Computed values

rearranged hydroxyl-terminated (OH) hexagonal La2O3(0001) slab after HCl adsorption at 3.3 molecules nm⁻², 1.20 nm² cell by r2SCAN+rVV10 (remark: a rebuilt layer, which a real surface needn't reach; from a provisional projection) -> ICOHP(Cl-La), mean for added Cl bonded to 3 La -2.15 eV, ICOBI bond index of the Cl–La bonds, averaged over added Cl with La coordination number 3 0.33